Computed values

r²SCAN+rVV10 gives the reaction CH3S* → CH3* + S* at a full inhibitor layer of methanethiol (bound by MeSH → CH3S* + ½ H2; 6.2 per nm²) on bare TiN(100) (1.78 nm² cell) a Bader charge on the reacting Ti atom in the transition state of 1.92 e, a Bader charge on the reacting C atom in the transition state of -0.25 e and a Bader charge on the reacting S atom in the transition state of -0.63 e.